DFT results

compound; symmetry; method; result
Bi2CdSe4; C2/m, no. 12; r²SCAN+rVV10; "average net Bader charge per Bi atom 1.15 e; average net Bader charge per Cd atom 0.87 e; average net Bader charge per Se atom -0.79 e"
LaY3Al4; P4/mmm, no. 123; r²SCAN; "average net Bader charge per La atom 0.99 e; average net Bader charge per Y atom 1.37 e; average net Bader charge per Al atom -1.28 e"
HfFe4Zn8; I4/mmm; r²SCAN; "average net Bader charge per Hf atom 1.56 e; average net Bader charge per Fe atom -0.07 e; average net Bader charge per Zn atom -0.16 e"
YPtAl; Pnma; r²SCAN; "average net Bader charge per Y atom 1.71 e; average net Bader charge per Pt atom -3.19 e; average net Bader charge per Al atom 1.48 e"